Calculated properties

| crystal | space group | method | result |
|---|---|---|---|
| monoclinic Sb4SeTe5 | C2/m, no. 12 | r2SCAN+D3(BJ) | mean Sb–neighbor distance (6 nearest neighbors) 3.037 angstrom |
| monoclinic Bi2SbAsSe2Te4 | Pm, no. 6 | r2SCAN+D3(BJ) | mean Sb–neighbor distance (6 nearest neighbors) 3.002 angstrom; mean As–neighbor distance (6 nearest neighbors) 2.911 angstrom |
| monoclinic ScBi2SbSe2Te4 | Pm, no. 6 | r2SCAN+D3(BJ) | mean Sb–neighbor distance (6 nearest neighbors) 3.107 angstrom; mean Bi–neighbor distance (6 nearest neighbors) 3.048 angstrom |
| In3Al2SbTe6 | C2/m | DFT-PBEsol | mean Sb–neighbor distance (6 nearest neighbors) 3.054 angstrom; mean Al–neighbor distance (6 nearest neighbors) 2.856 angstrom |
| monoclinic SbAsSSe2 | C2/m, no. 12 | r2SCAN+D3(BJ) | mean Sb–neighbor distance (6 nearest neighbors) 2.789 angstrom; mean As–neighbor distance (6 nearest neighbors) 2.719 angstrom |
| BiSb3Te4Br4 | Cm | r2SCAN+D3(BJ) | mean Sb–neighbor distance (6 nearest neighbors) 3.020 angstrom; mean Bi–neighbor distance (6 nearest neighbors) 3.030 angstrom |